Simulation summary

Formula; Case; Method; Remark; lg(k/s⁻¹) for passage over the barrier from the adsorbed state at 300 °C; lg(k/s⁻¹) for passage over the barrier from the adsorbed state at 400 °C
β-Si3N4(0001) with 6.0 NH2 and 6.0 NH per nm²; "reaction N-SiH2(NEt2)* + N2H4 → N-SiH2(NHNH2)* + HNEt2 (co-reactant's ligand exchange; following N-H* + SiH2(NEt2)2 → N-SiH2(NEt2)* + HNEt2; the grafted Si is bonded to one NH of the surface), 1.50 nm² cell"; transition-state theory on rev-vdW-DF2//r²SCAN+rVV10; r2SCAN+rVV10 missed its lab check on barriers; 1.3; 2.9
OH-terminated α-cristobalite SiO2(101) with 4.9 OH nm⁻² as single silanols; "reaction O-AlMe(OiPr)* + N2O → O-Al(OMe)(OiPr)* + N2 (oxidant's insertion; following O-H* + AlMe2(OiPr) → O-AlMe(OiPr)* + CH4; the grafted Al is bonded to one O and one OH of the surface), calculated in a cell of 1.63 square nanometers"; transition-state theory on rev-vdW-DF2//r²SCAN+rVV10; not checked against measurements; -1.7; 0.4